Formula	Symmetry	System	Method	Remark	Result	experiment
rhombohedral GaAlO3	R-3, rhombohedral	temperature: 300, grain: 20	Boltzmann equation in r2SCAN	-	average lattice thermal conductivity at room temperature from the Boltzmann transport equation with r2SCAN 15.92 W/m·K; lattice thermal conductivity along the least conductive direction at room temperature (BTE, r2SCAN) 15.14 W/m·K; max-to-min anisotropy ratio of the phonon thermal conductivity at room temperature from r²SCAN BTE calculations 1.15; ⟨Γ/ω⟩ (phonon BTE, r2SCAN, 300 K) 1.26 %; relative coherence contribution to the lattice thermal conductivity at room temperature (BTE, r2SCAN) 2.87 %; average lattice thermal conductivity at room temperature for a grain size of 20 nm (r2SCAN) 5.67 W/m·K	-
hexagonal BaAl(BO3)F2 (barium aluminum borate difluoride)	P-62c, hexagonal	-	r2SCANh	without LO-TO splitting	highest optical phonon frequency at Γ 1304 cm^-1	-
tetragonal TaZn2Al	P4/mmm, tetragonal	(111) surface	r2SCAN	-	surface energy σ 1.89 J/m^2	-
tetragonal Cd3BeTe4	I-42m, tetragonal	temperature: 300, bands: hse06, carriers: electrons, doping: 19	strained cells' stresses (r2SCAN+rVV10)	-	longitudinal elastic constant supplied to AMSET 71 GPa	-
tetragonal AgCu2SbTe4	I-42m, tetragonal	(110) surface	r2SCAN+rVV10	-	surface energy σ 0.40 J/m^2	-
tetragonal La4Nb3VO16	P-4, tetragonal	-	r2SCAN	-	r2SCAN electronic dielectric constant 4.40	-
Li5Ca3Zn2	P4/mbm	-	r2SCAN	-	clean-limit London penetration depth (r2SCAN, with any spin-orbit correction) 60 nm; coherence length ξ of the defect-free superconductor from r2SCAN, with any correction for spin-orbit interaction 2453 nm; product λ⟨ω²⟩ of EPC constant and mean square phonon frequency in r2SCAN, with any SOC correction 153 meV²; logarithmically averaged phonon energy ħω_log 12.2 meV	-
keithconnite (Pd20Te7)	-	-	r2SCAN	-	total magnetic moment per atom 0.00 μB per atom	-
Al4C2SeS	I-4	-	r2SCAN's bands fitted to HSE06's (with spin-orbit coupling)	-	HSE06 band gap of the underlying bands, including spin–orbit coupling 2.24 eV	-
orthorhombic ScFe3Si2	Pmmn, orthorhombic	(201) surface	r2SCAN	-	surface energy σ 2.21 J/m^2	-
LaCoNi4	Cmmm	-	r2SCAN, with independent particles	-	extinction coefficient κ of the film at a wavelength of 193 nm 2.02; film refractive index at 193 nm 1.03; film thickness required to reach an optical density of 3 at 193 nm 56 nm	-
Ta2Ni3Si	P63/mmc	-	r2SCAN	-	formation energy -0.51 eV/atom	-
orthorhombic Al2SiTe	Pna2_1, orthorhombic	(100) surface	r2SCAN+rVV10	-	surface energy σ 0.76 J/m^2	-
orthorhombic Y3TaN4	Cmmm, orthorhombic	-	r2SCAN, from the Fermi surface	-	⟨ωp⟩ 5.10 eV	-
monoclinic Cu2ZnSnS4 (copper zinc tin sulphide)	Pc, monoclinic	-	r2SCAN	-	mass per unit volume 4.60 g/cm3; energy relative to competing phases 9 meV/atom; E_coh 3.61 eV/atom	Cu2ZnSnS4 (tetragonal, I-4): density 4.61 g/cm³
tetragonal In2CS	I-42d, tetragonal	-	r2SCAN	-	formation energy 0.01 eV/atom	-